* F_O defect in amorphous InGaZnO4 with a low mass density of 5.24 g cm⁻³, at an O position whose bonds measured 2.02 and 2.04 Å to Zn and 2.22 and 2.23 Å to In before the defect was created: r²SCAN (remark: a learned potential made the glass; not checked against measurements; one site in one model) reaction energy for filling the oxygen vacancy with ½F2 (charge state 0 → +1, Fermi level at the CBM, negative if favorable) -5.20 eV, reaction energy for filling the oxygen vacancy with ½F2 (charge state +2 → +1, Fermi level at the CBM, negative if favorable) -4.91 eV